We ran MACE-MPA-0 (machine-learned potential) on a neutral Al antisite on the Mo site (Al_Mo) in W3Mo3Al2 (No. 155) (supercell size: 32 atoms, reference: pure elements) and found that its ΔE_f is 0.79 eV.
We ran r2SCAN+SOC on the (100) surface of Sc2PdCu2 (I4/mmm) (9.9 Å film) (remark: doubtful: it includes the strain energy of another functional's geometry) and found that its surface energy γ is 1.80 J/m².
We ran r²SCAN on Li2MnTeO6 (100) (No. 5) (7.1 Å thin film) and found that its conduction band minimum below the vacuum level is 5.68 eV.
When Mg2SSe (110) (No. 122) (8.2 Å thin film) is calculated with rSCAN, the calculated lowest direct band-gap energy E_dir is 3.562 eV.
When ZrTiMoPd (F-43m) is calculated with HSE06, the calculated electronic band gap is 0.00 eV.
When the (101) surface of VMo (P4/nmm) (10.9 Å film) is calculated with PBEsol, the density of states N(E) averaged over approximately E_F ± 0.2 eV is 0.942 states/eV per atom.
We ran r2SCAN+D3(BJ) on a neutral native Ca interstitial (Ca_i) in CaZnAsH (No. 166) (56-atom supercell) and found that its calculated maximum gap around the Fermi energy is 1.190 eV and its calculated E_gap (HOMO-LUMO) is 0.000 eV.
When a (100) thin film of Sc2ZrIn (approximately 13 Å in thickness, {110}-oriented in the parent tetragonal frame, titanium in place of the outermost scandium) is calculated with PBEsol, the density of states N(E) averaged over approximately E_F ± 0.2 eV is 1.397 states/eV per atom.
We ran r²SCAN on a (110) thin film of Ti3V (roughly 11 Å in thickness, outermost Ti sites occupied by Hf) and found that its WF is 3.10 eV.
We ran r²SCAN on ZrTiSn (10-10) (No. 189) (6.4 Å thin film) and found that its surface energy γ is 2.04 J/m².
When Cs2MoOF5 (No. 107) is calculated with rMGGAC, the magnetic moment is 0.11 Bohr magnetons per atom.
When YRh2Bi2 (010) (No. 59) (9.5 Å thin film) is calculated with WC (remark: doubtful: it includes the strain energy of another functional's geometry), the surface energy γ is 0.87 J/m².
We ran HISS on a neutral Ag vacancy (V_Ag) (12-fold site) in ScAg8Zn4 (No. 12) (26-atom supercell) and found that its density of states N(E) averaged over approximately E_F ± 0.4 eV is 0.337 states/eV per atom.
When Ta5Mn4Fe (No. 123) is calculated with PET-OMat-S (machine-learned potential), the C44 is 82.82 GPa, the ν (Hill average) is 0.305, the polycrystalline longitudinal elastic wave velocity v_l is 5.116 km s⁻¹, the aggregate shear-wave velocity V_S is 2.709 km s⁻¹ and the Debye temperature from elastic wave velocities is 371.0 K.
We ran r²SCAN on W substituting for Mo (8-fold site) in TaMo4 (I4/mmm) (1 in 20) and found that its ΔE_sub is -0.02 eV.
When InGa2Al3SbP5 (R3) is calculated with r²SCAN, the ρ is 3.758 g/cm³, the nearest-neighbor distance averaged over all atoms is 2.403 Å, the unit-cell parameter a is 6.896 Å, the unit-cell parameter c is 19.70 Å, the average distance from Sb to its 4 nearest neighbors is 2.609 Å and the average distance from P to its 4 nearest neighbors is 2.418 Å.